RPBE ΔSCF on r2SCAN+rVV10 geometries gives a surface Ru atom (bonded to 6 Al and 4 Ru, and to 2 Cl of the adsorbate; 0.2 Å above the adsorbate-free surface's top heavy atom) beside reacted GeCl4 (split into ClGe (on Ru) and 3 × Cl (on Al and Ru)) on bare RuAl(110) (coverage 1.00 per nm²) (remark: its lab check passed, but had no case like this; other products may be lower) a Ru 3d5/2 core-level shift with respect to the substrate line of 0.22 eV.